Calculated properties

## Ti2IrPtSi4 (Pm), Zr substituting for Ti (site 2 of 2), 1 in 8
DFT (PBEsol) results
density of states within about 0.4 eV of the Fermi level: 0.459 states/eV per atom

## TiPtSe3Te, 2D form
DFT (PBE) results
remark: doubtful
density of states within about 0.4 eV of the Fermi level: 0.228 states/eV per atom

## NbWS4, neutral tungsten-on-niobium antisite defect in a sheet, periodic cell with 36 atoms
r2SCAN meta-GGA results
density of states within about 0.4 eV of the Fermi level: 0.351 states/eV per atom

## Ba2ZrNbO6 (P4/mmm), chlorine incorporated on the oxygen sublattice (next to 2 Zr), 16.7% Cl doping
DFT (PBE) results
density of states within about 0.4 eV of the Fermi level: 0.347 states/eV per atom

## TaTe2 (tantalum(IV) telluride) (P63/mmc)
optB88-vdW results
density of states within about 0.4 eV of the Fermi level: 0.584 states/eV per atom

## PtNiTe2 (P-3m1)
DFT (PBE) results
density of states within about 0.4 eV of the Fermi level: 0.642 states/eV per atom

## TiTaSiGe (Pmm2), neutral silicon vacancy (8-fold site), periodic cell with 32 atoms
DFT (PBE) results
density of states within about 0.4 eV of the Fermi level: 0.578 states/eV per atom

## GaAlNAs (P3m1)
DFT (PBE) results
density of states within about 0.4 eV of the Fermi level: 0.115 states/eV per atom

## PtTe2 (platinum ditelluride) (P-3m1), antimony incorporated on the tellurium sublattice, 5.56% Sb doping
PBE+D3(BJ) results
density of states within about 0.4 eV of the Fermi level: 0.360 states/eV per atom

## ZrTi2Ta2N5 (Immm)
AM05 results
density of states within about 0.4 eV of the Fermi level: 0.423 states/eV per atom

## Si5Ge2Sn3 (R3m)
SCAN results
density of states within about 0.4 eV of the Fermi level: 0.055 states/eV per atom

## TiSi (titanium monosilicide) (Cmmm)
DFT (PBEsol) results
density of states within about 0.4 eV of the Fermi level: 0.596 states/eV per atom